Simulation summary

- bare In0.5Ga0.5As (110) substrate, surface Ga atom (bonded to 3 As, and to O of the adsorbate; 0.6 Å below the adsorbate-free surface's top heavy atom) beside intact adsorbed iPrOH, 0.69 nm⁻² coverage: HSE06 ΔSCF on r2SCAN+rVV10 geometries (remark: its lab check passed, but had no case like this; the alloy is an ordered stand-in; its calibration, in a metal, may not carry over) core-level Ga 2p3/2 binding energy (from the vacuum level of the adsorbate-free surface, calibrated to one measured line) 1121.94 eV
- cubic diamond (C), Ge–vacancy pair (V(C)–Ge(C)), charge +1, spin 1/2, about C2h symmetry, nucleus: C with 4 C at 1.53 to 1.54 Å, 4.46 Å from the atom with the most spin, mean of 4 alike: HSE06 isotropic ¹³C hyperfine coupling a 3.26 MHz, axial ¹³C hyperfine coupling b (A∥ = a + 2b) 0.73 MHz, net spin on the atom (in its Voronoi cell) 0.005 electrons, net s spin on the atom (in its PAW sphere) 0.001 electrons, net p spin on the atom (in its PAW sphere) 0.003 electrons
- F-terminated Si(100)-(2×1) (one F per dimer atom), surface Si atom (bonded to F and 2 Si, and to O of the adsorbate; 1.4 Å below the adsorbate-free surface's top heavy atom) beside reacted HCOOH (inserted into a surface Si-Si bond), 0.85 nm⁻² coverage: HSE06 ΔSCF on r2SCAN+rVV10 geometries (remark: other products may be lower) core-level Si 2p3/2 binding energy (from the vacuum level of the adsorbate-free surface, calibrated to one measured line) 107.58 eV, core-level Si 2p3/2 binding-energy shift (relative to the substrate's own line) 1.85 eV
- B_i in a-HfO2/a-SiO2 between TiN(001) electrodes (+1.7 O/nm²), 1.5 Å from the electrode's outer plane at interface 1 (with the amorphous HfO2), 8.6×10¹³ per cm²: PBEsol (remark: one site in one model; includes a wider rearrangement of the stack; only its sign was checked against measurements) shift of the electron barrier (positive if the effective work function rises) -0.41 eV
- aqueous Si–N bond cleavage in Si(NH2)(OH)2-NHSiH3 (Si3N4 cluster model) by H2O with the assistance of NH3, associative pathway, 3 additional explicit waters, etchant concentration 1 mol/L: r2SCAN-D4/SMD//B3LYP-D4 (remark: this method missed its lab check; ωB97M-V's Si-N barriers are far below those from measured etch rates) Gibbs energy barrier at 25 °C (largest rise from the reactants or any minimum reached first) 41.1 kJ/mol, log10 of the Eyring rate per bond in s⁻¹ (25 °C, 1 mol/L of etchant) 5.6
- Ir(hfac)(CO)2 adsorbed on Ir(211) precovered with 2.2 B per nm², 1.82 nm² cell, hfac: hexafluoroacetylacetonate: RPBE//rev-vdW-DF2 (remark: the same calculation in rev-vdW-DF2 missed its lab check on clean surfaces) adsorption energy (negative if bound) -1.62 eV
- aminated monoclinic HfO2(001) with 3.8 bridging NH2 and 3.8 bridging OH per square nanometre, band of the O-H stretch of hydrogen-bonded OH bonded to two Hf (3 modes per cell) at the reacting site before the step N-H* + MoO2Cl2 → N-MoO2Cl* + HCl, lateral cell size 1.1 nm²: rev-vdW-DF2 (remark: not checked against measurements) infrared intensity (per cell, field normal to the surface) 3.7 km/mol
- a shorted capacitor of polar (Pca21) Hf0.5Zr0.5O2 (111) between Pt(111) electrodes, 6 cation planes thick, ordered alloy, fcc Pt strained to fit the film, abrupt single-domain model, polarization counted from cubic fluorite, with Si in place of all the outermost cations at its top interface, polarized toward the top interface: PBEsol with a finer k-mesh on r2SCAN+rVV10 geometries (remark: the same calculation in HSE06 missed its lab check; an electrode reconstructed; rough, as the potential in the film isn't linear) electron barrier (interface that the polarization points away from) 1.97 eV, electron barrier (interface that the polarization points toward) 1.55 eV, hole barrier (interface that the polarization points away from) 2.00 eV, hole barrier (interface that the polarization points toward) 2.41 eV